Simulation summary

TiNbRu6 [No. 123]
functional: DFT (PBEsol)
density of states within about 0.2 eV of the Fermi level: 1.180 states/eV per atom
shear modulus (Hill average): 122.3 GPa
Young's modulus (Hill average): 321.0 GPa
elastic constant C11: 392.3 GPa
elastic constant C12: 230.8 GPa
elastic constant C13: 231.1 GPa

MgLa2 [Cmcm], +1% biaxial strain in the (001) plane
functional: DFT (r2SCAN)
density of states within about 0.2 eV of the Fermi level: 1.114 states/eV per atom
energy relative to the unstrained cell: 1.105 meV/atom
mean in-plane stress, positive in tension: 0.565 GPa

LaMoGeN [No. 129]
functional: DFT (PBEsol)
density of states within about 0.2 eV of the Fermi level: 0.445 states/eV per atom

MoC [Cmcm], at 12 GPa
functional: HSE12
density of states within about 0.2 eV of the Fermi level: 0.327 states/eV per atom
mean Fermi velocity: 8.123 10⁵ m/s